Calculated properties

2-atom Bi cluster on Si(100)-(2×1):H with one H on each dimer atom, lowest-energy 3D or upright configuration by r2SCAN+rVV10 -> shortest Bi-Bi distance in the cluster 2.66 Å, shortest bond length to surface H 3.07 Å, Σq_Bader over the cluster atoms 0.06 e, Σm_Hirshfeld over the cluster atoms (spin only) 0.1 Bohr magnetons, adhesion energy relative to the free cluster frozen in its supported geometry (positive = bound) 0.30 eV
a 2-atom Bi cluster on monolayer MoS2, lowest flat-lying form by r2SCAN+rVV10 -> shortest Bi-Bi distance in the cluster 2.68 Å, shortest bond length to surface S 3.48 Å, Σq_Bader over the cluster atoms 0.16 e, Σm_Hirshfeld over the cluster atoms (spin only) 0.0 Bohr magnetons, adhesion energy relative to the free cluster frozen in its supported geometry (positive = bound) 0.43 eV
Bi5 cluster adsorbed on the clean (-111) surface of monoclinic HfO<sub>2</sub>, lowest-energy 3D or upright configuration by r2SCAN+rVV10 -> shortest Bi-Bi distance in the cluster 2.97 Å, shortest bond length to surface O 2.81 Å, Σq_Bader over the cluster atoms 0.26 e, Σm_Hirshfeld over the cluster atoms (spin only) 0.7 Bohr magnetons, adhesion energy relative to the free cluster frozen in its supported geometry (positive = bound) 1.95 eV